Simulation summary

- hexagonal SrMgAl4 (space group P6/mmm): r2SCAN+SOC density of states within about 0.2 eV of the Fermi energy 0.473 states/eV per atom
- ThRh2B2C (space group I4/mmm): DFT-PBEsol ΔEf -0.71 eV per atom